Computed values

the gas-phase dissociation Zr(CH2SiMe3)Cl3⁻ → ZrCl3⁻ + CH2SiMe3 was studied in ωB97M-V//ωB97X-D3(BJ) (remark: not checked against measurements; a ground state's spin is unsure), where its dissociation energy at 0 K equals 3.07 eV.
Within CCSD(T)//ωB97X-D3(BJ), gaseous MoO(OH)2 (name: dihydroxooxomolybdenum) (remark: not checked against measurements) is found to have a vertical electron detachment energy of the anion of 1.52 eV.
Within a mean-field microkinetic model on r²SCAN+rVV10//rev-vdW-DF2 (worse than guessing on published processes), thermal atomic layer deposition of RhSi from RhF6, SiCl4 and H2, in that order, on the silicon-terminated RhSi(011) surface (MnP structure, b < a < c) (doses: 10 Pa for 2 s then 100 Pa for 10 s then 100 Pa for 10 s, with 5 s purges) (remark: this model missed its lab check; saturation is unsure, as dense layers rebuild the surface; self-limited growth, off the film's composition) is found to have a net GPC (Rh, 200 °C) of 1.1 atoms/nm², a net GPC (Si, 200 °C) of 0.00 atoms/nm², a net GPC (Rh, 300 °C) of 2.3 atoms/nm², a net GPC (Si, 300 °C) of 0.00 atoms/nm², a net GPC (Rh, 400 °C) of 2.4 atoms/nm² and a net GPC (Si, 400 °C) of 0.00 atoms/nm².
An In atom (neighbours O at 2.13, 2.15, 2.16, 2.17, 2.21 and 2.56 Å; nearest metal Ga at 3.03 Å; 4.56 Å from the defect) at an O vacancy (charge +1; the missing O was bonded to 1 In, 1 Ga and 1 Zn; nearest metals Ga at 1.6 Å, In at 2.3 Å, Zn at 2.6 Å, Ga at 3.4 Å and Zn at 3.5 Å) in a-InGaZnO (In:Ga:Zn = 2:1:1) was studied in LAK on r²SCAN geometries (remark: not checked against measurements; a learned potential made the glass; the isotropic part lacks core polarization; this form is never the stable one in HSE06), where its isotropic ¹¹⁵In HFCC equals 38.4 MHz, its ¹¹⁵In HFCC (smallest-magnitude principal component) equals 37.1 MHz, its second-strongest principal hyperfine coupling to the indium-115 nucleus equals 37.2 MHz and its largest-magnitude principal value of the ¹¹⁵In hyperfine tensor equals 41.0 MHz.
an isolated Ge⁰–Zr⁰ atom pair (for the lowest state found, signed by the polarity of the zirconium end) was studied in scalar-relativistic r²SCAN, where its net electric dipole at a pair distance of 2.2 Å equals 3.05 D.
Within ωB97M-V/C-PCM//B3LYP-D4, the transformation of CH3C(O)OOH plus SiH(OH)(SiH3)2 into CH3COOH plus Si(OH)2(SiH3)2 under aqueous conditions (1 M undissociated species in pure water, implicit solvent only) (remark: checked against only a few measurements) is found to have a reaction Gibbs energy Δ_rG at 25 °C of -430.1 kJ mol⁻¹.
An O atom (bonded to 2 In, 1 Ga and 1 Zn; 3.86 Å from the defect) at an O vacancy (charge 0; the missing O was bonded to 3 In and 1 Zn; nearest metals Zn at 1.7 Å, In at 1.8 Å, In at 2.6 Å, In at 3.1 Å and In at 3.3 Å) in InGaZnO4 quenched into the amorphous state at 3 K ps⁻¹ was studied in LAK on r²SCAN geometries (remark: such values missed their lab check; a learned potential made the glass), where its oxygen-17 quadrupolar coupling C_Q equals 4.15 MHz.
Within r²SCAN on r²SCAN+rVV10 geometries, a Zr atom (bonded to 3 N and 5 C, and to Si of the surface) of intact adsorbed ZrCp(NMe2)3 on p(2×2) asymmetric-dimer reconstruction of clean Si(100) (adsorbed at an areal density of 0.85/nm²) (remark: partly dissociated, with a bond stretched by over 18%; less sure, as electrons probably drifted into a level that the hole pulls down) is found to have a net Bader charge of the core-ionized zirconium atom, core-hole charge included of 1.83 e and a core-hole-induced increase in the adsorbate's Bader electron count (overestimates CT) of 0.63.